Compound & Symmetry & Case & Theory & Remark & Result \\
\hline
monoclinic hafnium oxide & #14 & hydrogen interstitial paired with a missing oxygen atom, on O bonded to 4 Hf at 2.20 Å on average, magnetization 0 μB per cell at charge -1 and 1 μB per cell at charge -2 & HISS & the host also self-traps holes; such values missed their lab check & vertical PL energy, valence band hole captured by the defect at q = -2 5.33 eV \\
H-transfer step from adsorbed CoH(PF3)3 to the Co(0001) surface, CoH(PF3)3* → Co(PF3)3* + H* & - & - & rev-vdW-DF2 & this method puts whole depositions too far uphill; a bond is so stretched that an adsorbate may be little more than its pieces; a ligand is bound by another atom than usual & reaction energy for separately adsorbed reactants and products -0.24 eV \\
free-standing (001) slab of polar orthorhombic (Pca21) Hf0.5Zr0.5O2 with 6 cation layers & - & polar axis c, Hf and Zr in alternate planes, 1×2 cell, with 2 × (OH⁻ added on the positive face and H⁺ added on the negative face), doped with 1 Ta for Hf and 1 N for O per 53 Å² cell, dopants in the outermost cation layer at the polarization's negative face & LDA on r²SCAN+rVV10 geometries & not checked against measurements & energy of solution with monoclinic TaON as reactant and monoclinic HfO2 as product -0.401 eV per Ta \\
orthorhombic Pca2₁ ZrO2 & - & 0% biaxially strained (011) film, homogeneous polarization reversal, O ions traversing the metal planes, Pbcm path & PBEsol & the same calculation in r2SCAN+rVV10 missed its lab check; real films switch at far lower fields & intrinsic Ec from the steepest slope of the path (forward) 14.7 MV/cm; intrinsic switching field from the maximum slope of the energy path, backward 14.7 MV/cm \\
zinc-blende gallium arsenide & - & silicon at the arsenic position paired with nitrogen at the arsenic position, charge -1, Cs symmetry, local vibrational mode: the 3rd highest of 6 & PBEsol at r²SCAN's lattice & - & harmonic mode frequency ω (64-site supercell, Brillouin zone sampled at one point) 421 1/cm \\
SiH(CH3)3 adsorbate on Ir(111) with a preadsorbed Me-amd density of 2.5 nm⁻² & - & 1.61 nm² cell, Me-amd: N,N'-dimethylacetamidinate & RPBE//rev-vdW-DF2 & the same calculation in rev-vdW-DF2 missed its lab check on clean surfaces & adsorbate binding energy (negative = attractive) 0.53 eV \\
zinc-blende indium phosphide & - & tin at the indium position paired with a phosphorus-on-indium antisite, ground-state configuration in each charge state & r2SCAN & the pair may not be bound & P_min (q = +2, EF at VBM), lowest principal value of the elastic dipole tensor Pij (P > 0 for expansion) -6.1 eV; middle of the three eigenvalues of the elastic dipole P, charge state q = +2, Fermi level pinned at the VBM, P > 0 for expansion -5.7 eV; maximum eigenvalue of the elastic dipole tensor Pij for q = +2 and EF = E_VBM (positive = expansive) 3.2 eV \\
a-In–Ga–Zn–O with cation ratio In:Ga:Zn = 4:1:1 & - & In atom (bonded to 6 O at 2.08 to 2.61 Å), defect-free quenched configuration #7 & LAK on r²SCAN geometries & such values missed their lab check, which had only other elements; a learned potential made the glass & ¹¹⁵In quadrupolar coupling constant C_Q 262 MHz \\
the gas-phase oxidative addition Rh(EtCp)(CO) + CH4 → RhH(EtCp)(CH3)(CO) & - & - & transition-state theory with Eckart tunneling on PBE0-D3(BJ)//ωB97X-D3(BJ) & the same calculation in ωB97M-V missed its lab check on rates; overstated, as the saddle lies below the reactants; may be far slower at low pressure & log₁₀[k∞(100 °C)/(cm³ molec⁻¹ s⁻¹)] -9.6; log₁₀[k∞(200 °C)/(cm³ molec⁻¹ s⁻¹)] -10.2; log₁₀[k∞(300 °C)/(cm³ molec⁻¹ s⁻¹)] -10.7; log₁₀[k∞(400 °C)/(cm³ molec⁻¹ s⁻¹)] -11.0 \\
initially bare α-Al2O3(0001), after replacing 5.1 O per nm² by S & - & reaction O(surface) + H2S(g) → S(surface) + H2O(g), cell area 1.37 nm² & r²SCAN+rVV10 & not checked against measurements; a rebuilt layer, which a real surface needn't reach & average reaction energy from zero to this coverage 0.67 eV; mean ΔE_rxn from 2.9 nm⁻² up to this coverage 0.61 eV \\
hydroxylated w-ZnO(0001) with a bridging OH coverage of 5.6 nm⁻² & - & surface Zn atom (bonded to 4 O; 1.3 Å below the adsorbate-free surface's top heavy atom) beside the adsorbed product of the step OH* + H2O2 → OOH* + H2O, adsorbed at a surface density of 0.92 × 10¹⁴ per cm² & r²SCAN ΔSCF on r²SCAN+rVV10 geometries & the slab has an unscreened polarization field; the product may have lower forms & final-state component of the Zn 2p3/2 CLS (referenced to the substrate line) 0.22 eV \\
(10-10) surface of β-Si3N4 terminated by NH2 (4.5 nm⁻²) and NH (4.5 nm⁻²) & - & etch step (*N)3Si(NH2) + HF(g) + HF(g) → (*N)3SiF + HF(g) + NH3(g) (HF replacing NH2, with a second HF as the proton's relay), in-plane cell area of 1.32 nm² & HSE06-D3(BJ)//r²SCAN+rVV10 with a CCSD(T) cluster correction & not checked against measurements & energy of reaction for infinitely separated reactants and products -1.05 eV; energy change on forming the adsorbed products from the separated reactants -1.78 eV; energy to remove the two co-adsorbed product molecules to the gas phase 0.74 eV \\
amorphous indium-zinc oxide (1:1 In:Zn) & - & Zn atom (bonded to 4 O; 2.49 Å from the defect) at interstitial H (charge +1; as a hydroxyl; nearest metals Zn at 2.5 Å, Zn at 2.5 Å, Zn at 2.5 Å, In at 2.7 Å and In at 2.8 Å) & r2SCAN & such values missed their lab check; a learned potential made the glass; includes a lasting rearrangement of the glass & zinc-67 quadrupolar coupling C_Q 13.5 MHz; quadrupolar asymmetry parameter ηQ 0.22 \\
H-transfer step from adsorbed CH3CH(CH2)OH to the Pt(111) surface, CH3CH(CH2)OH* → CH3C(CH2)OH* + H* & - & - & optB88-vdW//rev-vdW-DF2 & not checked against measurements & reaction energy for separately adsorbed reactants and products -0.28 eV \\
a-InGaZnO4 terminated by OH at an areal density of 6.9 nm⁻² & - & band of the O-H stretch of hydrogen-bonded OH bonded to Ga (one mode per cell) at the reacting site before the step O-ZrCl3* + H2O → O-ZrCl2(OH)* + HCl (earlier: ZrCl4 binds at O-H and loses Cl as HCl), simulation cell of 1.2 nm² & rev-vdW-DF2 & one small patch, and a learned potential made the glass; other bonds also changed, which the equation doesn't show & bond length averaged over the stretching bonds 0.982 Å \\
monoclinic HfO2(001) film on an amorphous SiO2 substrate & - & Hf atom (bonded to 6 O at 1.91 to 2.20 Å; 6.0 Å from the defect's centre; 1.7 Å into the monoclinic HfO2 from the interface) at interstitial H (charge -1; 4.2 Å into the monoclinic HfO2 from the interface) in a stack & r²SCAN ΔSCF on HSE06 geometries & atoms' shifts narrowly missed their lab check; one small model of the interface; the frozen core made Hf's shifts 21% too large in test molecules & Hf 4f binding energy shift with respect to the average peak position within the monoclinic HfO2 without the defect -0.47 eV \\
O_i near the a-HfO2/a-Al2O3 interface & - & layer: amorphous HfO2, distance from interface 1: 5.8 Å, bonded atoms: 3 Hf + 1 O (charge +2), 4 Hf (charge -2) & HSE06 & one site in one model; a metastable level; this method missed its lab check; includes rebonding & configuration-coordinate difference ΔQ between the +2 and +1 charge states 19.3 amu^½ Å \\
the reaction HI* → H* + I* on Si-terminated tetragonal WSi2(112) precovered with 14.5 O per nm² & - & 1.24 nm² cell & RPBE//rev-vdW-DF2 & the surface itself rearranges; the layer has a lower arrangement that the search missed; the barrier may be too high, as the path starts above the reactants' lowest state; the layer rearranges into a higher form than its reference, and a lower one may exist; may include a further rebuilding of the surface; the reactant is unbound in this method, so this means little & Ea from the adsorbed reactant 2.19 eV \\
GaN(0001) with 75 % Cl coverage relative to top-layer Ga & - & etch step *GaCl2 + *N + HF(g) + H2O(g) → *GaCl2-F + *N-H + H2O(g), where F is shared with Ga (HF splitting its H-F bond over GaCl2 and N, with H2O as the proton's relay), cell area 1.05 nm² & rev-vdW-DF2//r²SCAN+rVV10 & not checked against measurements; other bonds change too; the polar slab has an unscreened field & combined adsorption energy of the two reactant molecules before reaction (negative = exothermic) -1.25 eV \\
Al_Si + H near the 4H-SiC/SiO2 interface (polar faces) & - & at a depth of 5.9 Å in 4H-SiC, measured from interface 1 between its Si face (0001) and SiO2 & r2SCAN & one site in one model; shallow levels aren't counted & stable charge state across the 4H-SiC band gap 0.00 e \\
bilayer of GaSe-type Ga2SSe (S-Ga-Ga-Se from the bottom) on GaS in AbbA AbbA stacking & - & site order bottom to top, uppercase = anion, coherently strained layers & optB86b-vdW & not checked against measurements; sensitive to the choice of valence shells & ΔE_stack w.r.t. AbbA BccB 68.83 meV per unit cell; vertical distance between the nearest atomic planes of adjacent layers 3.732 Å \\
B1 magnesium oxide & - & sodium at the magnesium position paired with sodium at the magnesium position, charge -1, spin 1/2, about C2v symmetry, nucleus: Na with 6 O at 2.21 to 2.30 Å, part of the defect, 2.3 Å from the atom with the most spin, mean of 2 alike & HSE06 & HSE06, which gave the structure, may spread the hole too far & sodium-23 electric quadrupole coupling constant eQV_zz/h 3.43 MHz; electric field gradient asymmetry parameter 0.02; spin density integrated over the atom's Voronoi cell 0.003 electrons; s-orbital spin population in the atom's PAW sphere -0.001 electrons; spin-up minus spin-down p occupation in the atom's PAW sphere 0.001 electrons \\
α-cristobalite SiO2(101) surface with a single-silanol density of 4.9 nm⁻² & - & reaction O-Ti(C5H5)(NMe2)2* + O3 → O-Ti(NMe2)2(C5H5O3)* (oxidant's insertion; following O-H* + TiCp(NMe2)3 → O-Ti(C5H5)(NMe2)2* + HNMe2; the grafted Ti is bonded to one O of the surface), surface supercell of 1.63 nm² & transition-state theory on RPBE//r²SCAN+rVV10 & not checked against measurements; a higher saddle may lie on the way; one determinant describes ozone poorly & log10 of the rate in s⁻¹ per unoccupied site for gas-phase reactant at 1 Torr crossing the barrier at 200 °C -2.9; log10 of the rate in s⁻¹ per unoccupied site for gas-phase reactant at 1 Torr crossing the barrier at 300 °C -2.1; log10 of the rate in s⁻¹ per unoccupied site for gas-phase reactant at 1 Torr crossing the barrier at 400 °C -1.6 \\
H transfer from adsorbed HCOOH to the surface, leaving adsorbed HCOO, on Ru(0001) already bearing 1.9 MeCp ligands per square nanometer & - & A = 1.59 nm² & optB88-vdW//rev-vdW-DF2 & not checked against measurements & reaction energy for separately adsorbed reactants and products -1.37 eV \\